crystal & space group & system & functional & remark & result \\
\hline
aluminum ruthenium nickel carbide (AlRuNi$_2$C) & P4/mmm & - & r²SCAN & - & formation energy -0.21 eV per atom \\
TaAg$_8$ intermetallic & I4/mmm & - & PBEsol+SOC & - & N(E) within ~0.2 eV of E$_F$ 0.621 states/eV per atom \\
Sc6As4TeS & C2/m & -2% uniaxial strain along [001] & HSEsol & - & N(E) within ~0.4 eV of E$_F$ 0.278 states/eV per atom \\
BaSr3Zr4O12 & P-42m & +1% biaxial strain in the (001) plane, other dimensions held & PBEsol & doubtful & directionally averaged hole effective mass (harmonic mean) 3.018 m0 \\
WFeIr6 & P4/mmm & - & HISS & - & net spin moment 0.00 μ_B/atom \\
Cd$_4$MgS$_3$Te$_2$ & Cm & - & r²SCAN & - & volume per atom 28.6 Å^3/atom \\
ε-NbN & - & 1.5 GPa, relaxed from P63/mmc & LDA & - & N(E) within ~0.2 eV of E$_F$ 0.570 states/eV per atom \\
beryllium mercury sulfide (BeHg$_3$S$_4$) & I$\bar{4}$2m & - & r²SCAN & - & volume per atom 22.5 Å^3/atom \\